DFT results

* regular C-C bond with added 2 F near the interface of SiO2 on the polar faces of 4H-SiC (model 4), interface 1 (SiO₂ on the silicon face, (0001), of 4H-SiC), 1.1 Å into the 4H-SiC: DFT-r2SCAN (remark: one site in one model; the passivant doesn't stay bonded at the defect; not checked against measurements) binding energy (positive if bound) relative to 2 separate atoms of interstitial F 7.2 Å into the 4H-SiC (Fermi level at the CBM of 4H-SiC) 5.10 eV